a Rb6Cu3MnTa2Se4S8(011) slab (Fddd, No. 70) was studied in r²SCAN, where its work function φ equals 3.17 eV. Within r²SCAN, a PtIn(10-13) slab (P6/mmm, No. 191) is found to have a work function φ of 4.51 eV. Within r²SCAN, a dititanium trioxide(001) slab (Immm, No. 71) is found to have a work function φ of 3.00 eV. Experimentally, Ti2O3 (R-3c) has a work function of 3.9 eV (single crystal, (10-12) face, UHV cleaved). a ThFe2B2(100) slab (Fddd, No. 70) (NSP calculation) was studied in r²SCAN, where its work function φ equals 3.71 eV. Within r2SCAN+rVV10, a Ba5As3(0001) slab (P6_3/mcm, No. 193) is found to have a work function φ of 1.76 eV. Within r²SCAN, a Fe3Pt5Si(115) slab (P4/mmm, No. 123) is found to have a work function φ of 5.09 eV. Within r²SCAN, a MnTa3O6(101) slab (Immm, No. 71) is found to have a work function φ of 3.34 eV. Within r²SCAN, a full-Heusler Co2TiGa(210) slab is found to have a work function φ of 4.12 eV. The (22-41) surface of Ta4PtZn2 (P6/mmm) was studied in r²SCAN, where its work function φ equals 4.30 eV. Within r²SCAN, a Cr3Si-type V3Pt(110) slab is found to have a work function φ of 3.98 eV. Within r²SCAN, a L12 MnNi3(111) slab (Pm-3m, No. 221) is found to have a work function φ of 4.67 eV. Within r²SCAN, a Zr3Si(201) slab (P4_2/n, No. 86) is found to have a work function φ of 3.46 eV. Within r²SCAN, the (103) surface of C11b NbSi2 (I4/mmm) is found to have a work function φ of 4.39 eV. As measured, NbSi2 (P6222) has a work function of 4.19 eV (298 K). a Th2CH2(0001) slab (P-3m1, No. 164) was studied in GGA-PBEsol, where its work function φ equals 3.31 eV. an Y2Ni4Ga3(130) slab (Cmce, No. 64) (NSP calculation) was studied in r²SCAN, where its work function φ equals 3.76 eV. a Zr3Pb2C2(0001) slab (R-3m, No. 166) was studied in r2SCAN+rVV10, where its work function φ equals 4.95 eV. a LaAgSb2(111) slab (P4/nmm, No. 129) was studied in r2SCAN+rVV10, where its work function φ equals 3.99 eV. a CuAl2-type dimolybdenum boride(211) slab was studied in r²SCAN, where its work function φ equals 4.69 eV. a FeCoP(210) slab (Pnma, No. 62) was studied in r²SCAN, where its work function φ equals 4.75 eV. Within r²SCAN, a Li2Mg2Nb5Ir5Zn4Ga2(100) slab (Imm2, No. 44) is found to have a work function φ of 3.96 eV. a CsLaPd4Si4(001) slab (P4/mmm, No. 123) was studied in r²SCAN, where its work function φ equals 1.01 eV. Within r²SCAN, a LiTaAl2(311) slab (P4/mmm, No. 123) is found to have a work function φ of 3.95 eV. The (130) surface of Sc4GeS2 (Cmcm) was studied in r2SCAN+rVV10, where its work function φ equals 3.52 eV. Within r²SCAN, a HfTa(010) slab (Cmmm, No. 65) is found to have a work function φ of 4.11 eV.